Simulation summary

Formula & Space group & System & Theory & Remark & Result \\
\hline
α-LiNbWO$_6$(100) surface & - & 4.7 Å thick & r²SCAN+rVV10 & - & electron affinity 4.04 eV \\
Mg$_4$TaNbO$_9$ & P3c1 & - & SCAN & doubtful: it includes the strain energy of another functional's geometry & alloy formation enthalpy from the P-3c1 parent compounds Mg$_4$Ta$_2$O$_9$ and Mg$_4$Nb$_2$O$_9$ -0.337 meV atom⁻¹ \\
ferroelectric LiNbO$_3$ & - & Gd substitutional on Nb, 1 out of 8 & HSE06 hybrid DFT & - & total spin moment m$_s$ of the cell 5 Bohr magnetons; largest on-site spin moment 6.832 Bohr magnetons \\
ordered SnSe$_{1.5}$Te$_{0.5}$ & Pmn2$_1$ & - & rVV10 & doubtful: it relaxed to a cell whose proportions differ from the given one's by over 8% & arithmetic mean of the Voigt and Reuss shear moduli 14.27 GPa; polycrystalline Young's modulus (Hill) 37.96 GPa; isotropic Poisson ratio (VRH) 0.330 \\
ZrTi6Sb6 & P6/mmm & Mg substituting for Ti, 1 in 12 & GGA-PBEsol & - & electronic density of states near the Fermi level (within about 0.4 eV) 0.580 states/eV per atom \\
Nb$_2$IrSi$_2$ & C2/m & Bi substitutional on Si (next to 1 Ir, 7 Nb and 1 Si), 1 out of 12 & GGA-PBEsol & - & energy of substitution 3.06 eV \\
FeOBr & P2/c & neutral O self-interstitial, 24-site supercell & rVV10 & - & total spin moment m$_s$ of the cell 0.000 Bohr magnetons; largest on-site spin moment 3.498 Bohr magnetons \\
Ti$_3$IrCo$_2$ & P-3m1 & - & r2SCAN meta-GGA & - & electronic density of states near the Fermi level (within about 0.4 eV) 0.579 states/eV per atom; spin polarisation of the electronic states near the Fermi level 58.48 %; largest on-site spin moment 1.592 Bohr magnetons \\
tetragonal zircon BiVO$_4$ & - & H substitutional on O, 1 out of 24 & r2SCAN meta-GGA & - & total spin moment m$_s$ of the cell 1 Bohr magnetons; largest on-site spin moment 0.687 Bohr magnetons \\
BaPt$_2$As$_2$(100) surface & I4/mmm & 8.9 Å thick & vdW-DF3-opt2 & doubtful & electronic density of states near the Fermi level (within about 0.2 eV) 0.336 states/eV per atom \\
LiBeAs & P6$_3$mc & - & GGA-PBEsol & - & second-order elastic constant C$_{13}$ 24.64 GPa; second-order elastic constant C$_{33}$ 147.1 GPa; second-order elastic constant C$_{44}$ 64.75 GPa; isotropic Poisson ratio (VRH) 0.165; speed of sound (longitudinal, polycrystalline) 6.427 km/s; isotropic aggregate V$_S$ 4.070 km/s \\
O3-NaTiS2 & R-3m & neutral Ti vacancy, 28-atom cell & r2SCAN meta-GGA & - & mean outward displacement of first-shell atoms from the defect site 0.087 Å; maximum displacement of a host atom from its unrelaxed position 0.133 Å \\